Calculated properties

formula & space group & system & method & remark & result \\
\hline
ZrHfO4 & Cmmm & Ge_Zr & r2SCAN with HSE06 band edges & - & E_ZPL (hole capture, initial charge -2) 3.49 eV; Franck–Condon relaxation energy on hole trapping by the -2 charge state 1.22 eV; mean energy of the phonons coupled to hole capture by a centre of charge -2 60 meV; S (Huang–Rhys, lower bound) for h⁺ capture at q = -2 20.4; crossing-point barrier for nonradiative multiphonon hole capture by the center in charge state -2 1.05 eV; emission FWHM at 300 K for hole capture in charge state -2 0.70 eV \\
alpha-SnO & P4/nmm & Zr on Sn's site & DD-RSH-CAM & an unsure finite-size correction; a charge may not be stable; this method missed its lab check on levels & ZPL energy for electron capture by the +2 charge state 0.30 eV; relaxation energy for electron capture in charge state +2 0.28 eV; mean energy of the phonons coupled to electron capture by a center of charge +2 56 meV; lower bound to the Huang-Rhys S factor for electron capture at a centre in charge state +2 5.1; classical energy barrier to non-radiative electron capture by the defect in charge state +2 0.00 eV \\
sinoite (Si2ON2) & - & Sr_Si & DD-RSH-CAM & a charge may not be stable & ZPL energy for electron capture by the -1 charge state 4.11 eV; relaxation energy for electron capture in charge state -1 1.49 eV; mean energy of the phonons coupled to electron capture by a center of charge -1 89 meV; classical energy barrier to non-radiative electron capture by the defect in charge state -1 1.16 eV; PL peak position for radiative electron capture by the -1 charge state 2.62 eV; emission bandwidth at 300 K for electron capture by a center of charge -1 0.89 eV \\
GaAl7N8 & Cm & interstitial Cl, an ordered alloy & r2SCAN with HSE06 band edges & a lower state may be missing & E_ZPL (hole capture, initial charge -1) 3.23 eV; Franck–Condon relaxation energy on hole trapping by the -1 charge state 2.09 eV; emission FWHM at 300 K for hole capture in charge state -1 0.82 eV \\
4H-SiC & - & Mo_Si, at the 2a Wyckoff position with 4 C nearest neighbours, average distance 1.88 Å & DD-RSH-CAM & - & ZPL energy for electron capture by the +1 charge state 2.10 eV; relaxation energy for electron capture in charge state +1 0.35 eV; mean energy of the phonons coupled to electron capture by a center of charge +1 96 meV; lower bound to the Huang-Rhys S factor for electron capture at a centre in charge state +1 3.6; classical energy barrier to non-radiative electron capture by the defect in charge state +1 2.21 eV; PL peak position for radiative electron capture by the +1 charge state 1.75 eV \\
zinc-blende AlAs & - & vanadium replacing Al & DD-RSH-CAM & this method missed its lab check on levels & E_ZPL (hole capture, initial charge -1) 1.55 eV; Franck–Condon relaxation energy on hole trapping by the -1 charge state 0.24 eV; mean energy of the phonons coupled to hole capture by a centre of charge -1 34 meV; S (Huang–Rhys, lower bound) for h⁺ capture at q = -1 7.2; crossing-point barrier for nonradiative multiphonon hole capture by the center in charge state -1 1.77 eV; PL peak position for radiative hole capture by the -1 charge state 1.31 eV \\
ferroelectric NbLiO3 & - & Mo_Li & HSE06 hybrid DFT & an unsure finite-size correction; a charge may not be stable & E_ZPL (hole capture, initial charge +4) 2.70 eV; Franck–Condon relaxation energy on hole trapping by the +4 charge state 1.38 eV; mean energy of the phonons coupled to hole capture by a centre of charge +4 73 meV; S (Huang–Rhys, lower bound) for h⁺ capture at q = +4 19.0; crossing-point barrier for nonradiative multiphonon hole capture by the center in charge state +4 0.31 eV; PL peak position for radiative hole capture by the +4 charge state 1.32 eV \\
hexagonal BN & - & Rh_B & HSE06 hybrid DFT & - & E_ZPL (hole capture, initial charge -1) 3.75 eV; Franck–Condon relaxation energy on hole trapping by the -1 charge state 0.64 eV; mean energy of the phonons coupled to hole capture by a centre of charge -1 98 meV; S (Huang–Rhys, lower bound) for h⁺ capture at q = -1 6.5; crossing-point barrier for nonradiative multiphonon hole capture by the center in charge state -1 3.78 eV; PL peak position for radiative hole capture by the -1 charge state 3.11 eV \\